When rhombohedral ordered Sc0.5In0.5N (space group #166) (uniaxial strain ε = -3% along [0001]) is calculated with DFT-PBEsol, the strain energy E_s is 10.60 meV per atom and the uniaxial tensile stress (negative in compression) is -9.428 GPa. When monoclinic NbTi4N5 (space group #12) (+0.75% (100) biaxial strain) is calculated with GFN1-xTB (tight binding), the strain energy E_s is 1.327 meV per atom and the half-trace of the in-plane stress tensor (compression negative) is 3.127 GPa. When TaNiAl2 (space group I-4m2) (+1% uniaxial strain along [110]) is calculated with PET-MAD-S 1.6 (machine-learned potential), the strain energy E_s is 1.448 meV per atom and the uniaxial tensile stress (negative in compression) is 3.099 GPa. When rhombohedral Al2In5P2As5 (space group #160) (uniaxial strain ε = +2% along [0001]) is calculated with DFT-PBEsol, the strain energy E_s is 3.303 meV per atom and the uniaxial tensile stress (negative in compression) is 2.062 GPa. We ran PET-OMat-S (machine-learned potential) on rutile titanium dioxide (uniaxial [001] strain of -2.4%, laterally clamped) and found that its strain energy E_s is 9.310 meV per atom and its uniaxial tensile stress (negative in compression) is -11.83 GPa. When monoclinic B8N7P (space group #6) (uniaxial strain ε = -1.6% along [010]) is calculated with PET-MAD-S 1.6 (machine-learned potential), the strain energy E_s is 3.660 meV per atom and the uniaxial tensile stress (negative in compression) is -11.52 GPa. When beta-sodium disulfide (biaxially strained by +3% in the (0001) plane, cell otherwise fixed) is calculated with DFT-r2SCAN, the strain energy E_s is 9.138 meV per atom and the half-trace of the in-plane stress tensor (compression negative) is 2.208 GPa. When Sr2ZrSnO6 (space group I4/m) (-2.4% biaxial strain in the (100) plane) is calculated with MACE-MPA-0 (machine-learned potential), the strain energy E_s is 15.40 meV per atom and the half-trace of the in-plane stress tensor (compression negative) is -7.609 GPa. We ran DFT-PBE on trigonal ordered Mg0.25Zn0.75S (space group #156) (-0.75% (0001) biaxial strain) and found that its strain energy E_s is 1.133 meV per atom and its half-trace of the in-plane stress tensor (compression negative) is -1.094 GPa. We ran GFN1-xTB (tight binding) on orthorhombic ordered Zr0.25Ti0.75O2 (space group #21) (-2.4% (100) biaxial strain) and found that its strain energy E_s is 7.769 meV per atom and its half-trace of the in-plane stress tensor (compression negative) is -4.895 GPa. We ran MACE-MPA-0 (machine-learned potential) on zinc-blende cadmium selenide (space group #216) (uniaxial strain ε = -1% along [110]) and found that its strain energy E_s is 0.337 meV per atom and its uniaxial tensile stress (negative in compression) is -0.357 GPa. When In6WO12 (space group R-3) (+1% uniaxial strain along [11-20]) is calculated with CHGNet 0.3.0 (machine-learned potential), the strain energy E_s is 0.377 meV per atom and the uniaxial tensile stress (negative in compression) is 0.952 GPa. We ran PBE+D3(BJ) on trigonal MoWS2Se2 (space group #156) (-4.5% (0001) biaxial strain) and found that its strain energy E_s is 66.65 meV per atom and its half-trace of the in-plane stress tensor (compression negative) is -13.89 GPa. We ran MACE-MPA-0 (machine-learned potential) on LaBi3O8 (space group Cm) (+1.5% biaxial strain in the (100) plane) and found that its strain energy E_s is 3.825 meV per atom and its half-trace of the in-plane stress tensor (compression negative) is 2.518 GPa. We ran DFT-r2SCAN on orthorhombic perovskite sodium zinc fluoride (-1.5% (001) biaxial strain) and found that its strain energy E_s is 2.496 meV per atom and its half-trace of the in-plane stress tensor (compression negative) is -2.258 GPa. We ran PET-OMat-S (machine-learned potential) on trigonal NbTa4HfC6 (space group #156) (uniaxial strain ε = -2.4% along [11-20]) and found that its strain energy E_s is 8.752 meV per atom and its uniaxial tensile stress (negative in compression) is -10.38 GPa. We ran revPBE on cubic BaSnO3 (space group Pm-3m) (-1.5% uniaxial strain along [001]) (remark: doubtful: it includes the strain energy of another functional's geometry) and found that its strain energy E_s is 3.445 meV per atom. When orthorhombic rubidium hydroxide (space group #63) (shear strain of +4.5% between the [010] and [001] directions) is calculated with PET-MAD-S 1.6+D3(BJ) (machine-learned potential), the strain energy E_s is 0.449 meV per atom and the shear stress τ is 0.227 GPa. We ran DFT-PBEsol on orthorhombic ytterbium dihydride (uniaxial strain ε = +2% along [100]) (remark: 4f levels left out) and found that its strain energy E_s is 0.873 meV per atom. When a 2D form of ordered W0.5Mo0.5O3 (strained -1.5% along both in-plane axes) is calculated with SevenNet-l3i5 (machine-learned potential), the strain energy E_s is 6.984 meV per atom and the avg. in-plane σ_2D (tension > 0) is -4.147 N/m. When rhombohedral TiZrMn2O6 (space group #146) (uniaxial strain ε = +1% along [1-100]) is calculated with rigid-ion Morse (force field), the strain energy E_s is 0.797 meV per atom and the uniaxial tensile stress (negative in compression) is 2.111 GPa. When gallium nitride (biaxially strained by +3% in the (0001) plane, cell otherwise fixed) is calculated with Tersoff (force field), the strain energy E_s is 29.89 meV per atom and the half-trace of the in-plane stress tensor (compression negative) is 13.13 GPa. When rhombohedral MoTa (space group #166) (biaxially strained by +4.5% in the (0001) plane, cell otherwise fixed) is calculated with EAM (force field), the strain energy E_s is 98.24 meV per atom and the half-trace of the in-plane stress tensor (compression negative) is 19.07 GPa. We ran MACE-MPA-0 (machine-learned potential) on a 2D form of ordered W0.5Mo0.5Se2 (strained -0.5% along both in-plane axes) and found that its strain energy E_s is 0.773 meV per atom and its avg. in-plane σ_2D (tension > 0) is -0.786 N/m.